Q: What does LAK on r2SCAN geometries give for a Zn atom (bonded to 5 O; 2.62 Å from the defect) at interstitial H (charge -1; as H on metal; nearest metals Zn at 1.6 Å, Zn at 2.0 Å, Zn at 2.6 Å, Ga at 3.1 Å and Ga at 3.2 Å) in amorphous InGaZnO4 of low density (5.53 g/cm³) (remark: such values missed their lab check; a learned potential made the glass; usually not the lowest form at this charge)?
A: The ⁶⁷Zn quadrupole coupling constant (C_Q) is -25.8 MHz.